Simulation summary

* In$_{4}$Al$_{2}$NP$_{5}$ [Pm], silicon substituting for phosphorus (site 4 of 5), sublattice concentration 1/10: r²SCAN+D3(BJ)-ATM (remark: doubtful: the moment doesn't fit the electron count, so bands are partly filled on this k-mesh) total magnetization of the cell 0.631 Bohr magnetons, largest atomic spin magnetic moment 0.153 Bohr magnetons
* Mg6In2N [Fm-3m], neutral In vacancy, 72-atom cell: DFT (LDA) DOS near E$_{F}$ (about ±0.4 eV) 0.364 states/eV per atom
* Ti$_{5}$Te$_{4}$ [I4/m], hafnium substituting for titanium (7-fold site), sublattice concentration 1/15: HSE12 DOS near E$_{F}$ (about ±0.4 eV) 0.519 states/eV per atom
* YGaI$_{4}$ [C2/m], nanosheet, 3-layer: DFT-r2SCAN IP 5.36 eV